Computed values

Within PBEsol, intermetallic Re₂Al (space group I4/mmm) is found to have a resistivity times mean free path, ρλ (along c) of 13.55 10⁻¹⁶ Ω m².

Within r²SCAN, intermetallic SrMgAu₂Ga₂ (space group P3̄m1) is found to have a resistivity times mean free path, ρλ (along c) of 64.98 10⁻¹⁶ Ω m².

Within PBEsol, SrZn₂Ge₂ (strontium zinc germanide) (space group P3̄m1) is found to have a resistivity times mean free path, ρλ (along c) of 23.89 10⁻¹⁶ Ω m².

intermetallic AgIn₂ (space group P6₃/mmc) was studied in PBEsol, where its resistivity times mean free path, ρλ (along c) equals 14.44 10⁻¹⁶ Ω m².

Within r²SCAN, BaCu2Al3 (space group P6/mmm) is found to have a resistivity times mean free path, ρλ (along c) of 14.35 10⁻¹⁶ Ω m².

KNi₂Se₂ (potassium nickel selenide) (space group I4/mmm) was studied in PBEsol, where its resistivity times mean free path, ρλ (along c) equals 28.76 10⁻¹⁶ Ω m².

intermetallic Ba₄ZnIn (space group P4/mmm) (on the lattice of Sr4ZnIn) was studied in PBEsol, where its resistivity times mean free path, ρλ (along c) equals 84.34 10⁻¹⁶ Ω m².

intermetallic SrRuSn₃ (space group I4mm) was studied in r²SCAN, where its resistivity times mean free path, ρλ (along c) equals 16.63 10⁻¹⁶ Ω m².

intermetallic Ca₂La₂Rh (space group P4/mmm) was studied in PBEsol (remark: doubtful), where its resistivity times mean free path, ρλ (along c) equals 23.15 10⁻¹⁶ Ω m².

intermetallic Hf₂NiAl₃ (space group R3̄m) was studied in r²SCAN, where its resistivity times mean free path, ρλ (along c) equals 10.92 10⁻¹⁶ Ω m².

intermetallic MgLaZn₂Ga (space group I4̄m2) was studied in r²SCAN, where its resistivity times mean free path, ρλ (along c) equals 15.02 10⁻¹⁶ Ω m².

CoSe (cobalt selenide) (space group P6₃/mmc) was studied in r²SCAN, where its resistivity times mean free path, ρλ (along c) equals 6.070 10⁻¹⁶ Ω m².

Within r²SCAN, TiRh3In2 (space group P4/mmm) is found to have a resistivity times mean free path, ρλ (along c) of 10.24 10⁻¹⁶ Ω m².

Within r²SCAN, intermetallic BaPdInZn₂ (space group I4mm) is found to have a resistivity times mean free path, ρλ (along c) of 21.18 10⁻¹⁶ Ω m².

Within PBEsol, intermetallic Ru₂Cu (space group P6₃/mmc) is found to have a resistivity times mean free path, ρλ (along c) of 7.781 10⁻¹⁶ Ω m².

intermetallic RuNiAgAl₂ (space group I4mm) (+0.75% biaxial strain in the (001) plane) was studied in PBEsol, where its resistivity times mean free path, ρλ (along c) equals 15.59 10⁻¹⁶ Ω m², its energy relative to the unstrained cell equals 1.151 meV/atom and its mean in-plane stress, positive in tension equals 1.770 GPa.